Formula & Symmetry & Method & Remark & Result \\
\hline
Fr$_3$Br$_2$F & Cmcm & r²SCAN+rVV10 & - & bromine 4p occupation number per atom 5.8; occupied Br 4p band center relative to the valence band maximum -0.62 eV; fluorine 2p occupation number per atom 5.8; occupied F 2p band center relative to the valence band maximum -1.48 eV \\
PdCuAuGa & Pmmm & r2SCAN & metallic, and in good metals electrons carry most of the heat & K/G 5.34; longitudinal sound velocity 3.98 km s⁻¹; transverse sound velocity 1.54 km s⁻¹; average speed of sound 1.74 km s⁻¹; Debye characteristic temperature 213 K; minimum lattice thermal conductivity 0.66 W/(m K) \\